CdZnTe₂ in P3m1, trigonal, (11-20) surface, 8.8 Å thick film; PBE0@PBE; ionization energy 6.2 eV